DFT results

MnAl2O4 spinel (Fd-3m) / Boltzmann equation in r²SCAN+rVV10 / mean width of the phonons, as a share of their frequency, in r2SCAN with dispersion forces at 300 K: 1.1 %